DFT results

[revTPSS] Ag₂MnSnS₄ in I-42m, #121, under biaxial strain of +2% in the (001) plane: max. atomic spin moment ms = 4.160 Bohr magnetons
[PBEsol] ordered K₀.₅Na₀.₅CrSe₂ in C2/m, #12, collinear AFM, moments changing sign from one (001) plane to the next: max. atomic spin moment ms = 2.695 Bohr magnetons, ΔE vs. ferromagnetic start = 49.03 meV per Cr atom